Compound  Symmetry  Case  Method  Remark  Result
tetragonal lead titanium oxide  P4mm, No. 99  substitutional phosphorus on the titanium site  hybrid DFT (HSE06)  this method missed its lab check on levels  E$_{ZPL}$ (hole capture, initial charge 0) 2.69 eV; lattice relaxation energy for hole capture by the 0 charge state 1.00 eV; ⟨ħω⟩ (h⁺ capture, initial q = 0) 74 meV; lower bound on the Huang–Rhys factor S for hole capture in charge state 0 13.4; classical barrier for nonradiative hole capture in charge state 0 0.72 eV; emission peak energy for radiative hole capture in charge state 0 1.69 eV
ZnInGaO4  R3m  Ag on Ga's site  hybrid DFT (HSE06)  -  E$_{ZPL}$ (hole capture, initial charge -1) 1.74 eV; lattice relaxation energy for hole capture by the -1 charge state 0.86 eV; ⟨ħω⟩ (h⁺ capture, initial q = -1) 62 meV; lower bound on the Huang–Rhys factor S for hole capture in charge state -1 13.9; classical barrier for nonradiative hole capture in charge state -1 0.22 eV; emission peak energy for radiative hole capture in charge state -1 0.88 eV